Calculated properties

monoclinic BaSiS3 (C2/c, #15), at 300 kelvin; r2SCAN+rVV10; intragranular κ_lat along the a axis (grain size 100 nm) 0.62 W/(m K); phonon thermal conductivity in the b direction inside one 100 nm grain 0.62 W/(m K); grain-interior phonon thermal conductivity parallel to c at 100 nm grain size 0.95 W/(m K)